DFT results

Crystal  Symmetry  System  Functional  Remark  Result
α-aluminium oxide  -  Ta in an interstitial position, net spin 1 μB at charge +4 and 0 μB at charge +3  DFT (r2SCAN)  the same atoms are lower as another defect; an unsure charge correction  configuration-coordinate difference ΔQ between the q = +4 and q = +3 equilibrium geometries 4.32 amu^½ Å; maximum ionic displacement between the +4 and +3 charge states 0.75 Å
4H-SiC  P63mc  As on Si's site next to interstitial H, on the quasi-cubic site of Si, net spin 1 μB at charge +1 and 0 μB at charge 0, in a metastable form at charge +1  HISS  one charge is never the lowest (negative U)  configuration-coordinate difference ΔQ between the q = +1 and q = 0 equilibrium geometries 1.06 amu^½ Å; maximum ionic displacement between the +1 and 0 charge states 0.15 Å